First-principles data

Calculations on BaOs4Sb12 in Im-3 with a learned potential, Reuss's bound at 300 K, on a structure that the potential relaxed and DFT didn't yield a Reuss bulk modulus at 300 K by a learned potential of 106.6 GPa.
Calculations on CuAuI2 in I-42d with r2SCAN+rVV10 yield a mean electron effective mass of 0.12 electron masses.